DFT results

When ordered LiSn0.5Ge0.5Te2 [Cm] is calculated with HSE06, the electron effective mass is 0.45 m0.

We ran PBEsol on ordered AlP0.25As0.25Sb0.5 [Cm] (uniaxial [001] strain of -3%) and found that its mean atomic volume is 25 Å^3/atom.

When C5OsSe5 [C2/c] is calculated with HSE06, the calculated minimum direct band gap is 1.893 eV and the direction-averaged hole mass m_h (harmonic mean) is 1.053 m0.

When Li4FeAs2 [Immm] is calculated with LDA, the ΔE_f is -0.2 eV/atom.

We ran r2SCAN+D3(BJ) on C4H5N3Se5 [P-1] and found that its mass per unit volume is 3.024 g/cc, its mean nearest-neighbour distance is 1.412 Å, its unit-cell edge length a is 7.291 Å, its length of lattice vector b is 8.194 Å, its lattice parameter c is 9.965 Å and its mean distance between the Se site and its first-shell neighbors is 1.673 Å.

When Ta3Mo5 [R32] is calculated with MACE-MPA-0 (machine-learned potential), the elastic stiffness c44 is 79.98 GPa, the Poisson's ratio from the Hill-averaged bulk and shear moduli is 0.376, the aggregate compressional wave velocity V_P is 4.457 km/s, the polycrystalline transverse sound velocity is 1.984 km/s and the elastic-constant Debye temperature T_D is 260.6 K.

When Ta5Au3 [P4/mmm] is calculated with rev-vdW-DF2, the mean atomic volume is 18 Å^3/atom.

We ran vdW-DF on ordered In0.25Al0.75Sb0.75As0.25 [P3m1] and found that its calculated energy band gap is 0.0 eV.

We ran MACE-MPA-0 (machine-learned potential) on MnSn6 [Cmcm] and found that its ΔE_f is 0.1 eV/atom.

We ran HSE06 on Au2In [P6_3/mmc] (remark: doubtful: it includes the strain energy of another functional's geometry) and found that its ΔE_f is -0.1 eV/atom.

When ScNbCoSi2 [C2/m] is calculated with N12, the ΔE_f is -1.0 eV/atom.

We ran r2SCAN on BaFeCoP2O8 [R3] and found that its calculated energy band gap is 0.6 eV.

We ran rev-vdW-DF2 on gallium(II) sulfide (GaS) [R-3m] (uniaxial [11-20] strain of +1.2%) and found that its direction-averaged hole mass m_h (harmonic mean) is 0.364 m0, its E_strained − E_unstrained is 0.829 meV/atom and its longitudinal stress in uniaxial tension (+) or compression (−) is 1.116 GPa.

When AuPF6 [C2/c] is calculated with r2SCAN (remark: doubtful: it relaxed to a cell whose proportions differ from the given one's by over 8%), the mean atomic volume is 14 Å^3/atom.

We ran MACE-MPA-0 (machine-learned potential) on Na2YSbTe4 [P2/m] and found that its mean atomic volume is 32 Å^3/atom.

When Zn3S2Se [P6_3mc] (under an applied pressure of 8 GPa) is calculated with HSE06, the calculated energy band gap is 3.2 eV.